Computed values

Crystal  Symmetry  Theory  Remark  Energy relative to the body-centred cubic (bcc) structure [meV per atom]
Rb  Fddd  WC  doubtful: it includes the strain energy of another functional's geometry  57.91